With r2SCAN on r2SCAN+rVV10 geometries, we obtain for a C atom (in C8H17CoN2; bonded to 2 N and C) of the adsorbed product of the step O-H* + Co(iPr-amd)2 → O-Co(iPr-amd)* + HiPr-amd (iPr-amd = N,N'-diisopropylacetamidinato) on (101) face of alpha-cristobalite SiO2 carrying 4.9 hydroxyls per square nanometre as single silanols (coverage = 0.61/nm2) (remark: the product may have lower forms; less sure, as electrons probably drifted into a level that the hole pulls down) a Bader charge of C with the core hole (hole charge included) of -0.20 e and a Bader electrons gained by the adsorbate upon core-hole creation (overestimates the charge transfer) of 0.17.